DFT results

HSE06 predicts that melt-quenched amorphous Si-Al-O-N (cation ratio Si:Al = 74:26, N/(N+O) = 0.35) (remark: a learned potential made the glass) has a calculated gap with tail states of 4.397 eV.

HSE06 predicts that amorphous Si62Al38 oxide (remark: a learned potential made the glass) has a calculated gap with tail states of 5.977 eV.

HSE06 predicts that melt-quenched amorphous Si-Sr-Mg-La-O-N (cation ratio Si:Sr:Mg:La = 38:31:22:9, N/(N+O) = 0.07) (remark: a learned potential made the glass) has a calculated gap with tail states of 4.267 eV.

HSE06 predicts that amorphous Si72Sc15Ti7Ta6 oxynitride with 37% N (remark: a learned potential made the glass) has a calculated gap with tail states of 3.348 eV.

r2SCAN gives melt-quenched amorphous Si-Al-O-N (cation ratio Si:Al = 89:11, N/(N+O) = 0.3) (remark: a learned potential made the glass) a calculated gap with tail states of 4.079 eV.

HSE06 gives melt-quenched amorphous Si0.45Ta0.33Al0.22Ox (remark: a learned potential made the glass) a calculated gap with tail states of 4.792 eV.

HSE06 gives amorphous Mg48Si37Ta15 oxide (remark: a learned potential made the glass) a calculated gap with tail states of 5.238 eV.

r2SCAN predicts that amorphous Si70Sc30 oxynitride with 6% N (remark: a learned potential made the glass) has a calculated gap with tail states of 3.697 eV.